Zr2Si2TeSe (P4mm), -2% biaxial strain in the (110) plane by LAK → density of states within about 0.2 eV of the Fermi level 0.113 states/eV per atom